DFT results

OCHCH2CO* + O* → OCCH2CO* + OH* step on the (100) surface of Ir by optB88-vdW//rev-vdW-DF2 (remark: the same calculation in rev-vdW-DF2 missed its lab check) → barrier height from the separately adsorbed reactants 0.70 eV